- luzonite-type Ga₃AlAs₄, K replacing Ga (K(Ga)), ordered alloy: DD-RSH-CAM minimum K–As interatomic distance in charge state +1 2.93 Å, off-center displacement of K (charge state +1) 1.05 Å, minimum K–As interatomic distance in charge state 0 2.87 Å, off-center displacement of K (charge state 0) 0.87 Å, minimum K–As interatomic distance in charge state -1 2.85 Å, off-center displacement of K (charge state -1) 0.93 Å